{"compound": "Re/TaC(100) (single adatom, bare surface)", "system": "unreacted with the surface", "method": "DFT-PBEsol", "remark": "the same calculation in r2SCAN+rVV10 missed its lab check", "binding energy against the free atom (positive if bound) [eV]": 5.07}
{"compound": "single Pt adatom on β-Si3N4(10-10) with 4.5 NH2 and 4.5 NH per nm²", "system": "unreacted with the surface", "method": "HSE06+D3(BJ)//r2SCAN+rVV10", "remark": "the same calculation in r2SCAN+rVV10 missed its lab check; an atom lies within the surface", "binding energy against the free atom (positive if bound) [eV]": 2.69}
{"compound": "isolated Al adatom on F-terminated TiN(111) (a full F monolayer in place of the next N layer)", "system": "unreacted with the surface", "method": "r2SCAN+rVV10", "remark": "this method missed its lab check; the intact adatom is only metastable; an idealized termination", "binding energy against the free atom (positive if bound) [eV]": 1.08}
{"compound": "single W adatom on bare C54-TiSi2(001)", "system": "unreacted with the surface", "method": "r2SCAN+rVV10", "remark": "this method missed its lab check; rests on an intact structure that is metastable against reacting with the surface; the thin slab distorts; the surface is metastable, as it has a lower form", "binding energy against the free atom (positive if bound) [eV]": 5.09}
{"compound": "single Au adatom on α-cristobalite SiO2(101) with 2.4 OSiMe3 and 2.4 OH per nm²", "system": "unreacted with the surface", "method": "r2SCAN+rVV10", "remark": "this method missed its lab check; may include a change of the surface itself; an atom lies within the surface", "binding energy against the free atom (positive if bound) [eV]": 0.68}
{"compound": "Sn adatom on Rh(111)", "system": "unreacted with the surface", "method": "DFT-PBEsol", "remark": "the same calculation in r2SCAN+rVV10 missed its lab check; the program warned about an electronic state", "binding energy against the free atom (positive if bound) [eV]": 5.02}
{"compound": "single Mg atom on hydroxylated α-Al2O3(0001) carrying 15.3 bridging OH nm⁻²", "system": "unreacted with the surface", "method": "r2SCAN+rVV10", "remark": "this method missed its lab check", "binding energy against the free atom (positive if bound) [eV]": 0.52}
{"compound": "one W atom adsorbed on clean p(2×2)-reconstructed Ge(100) with asymmetric dimers", "system": "including any reaction with the surface", "method": "rev-vdW-DF2", "remark": "the same calculation in r2SCAN+rVV10 missed its lab check; may include a change of the surface itself; an atom lies within the surface; it reacts with the surface, and a lower structure may well be missing", "binding energy against the free atom (positive if bound) [eV]": 7.03}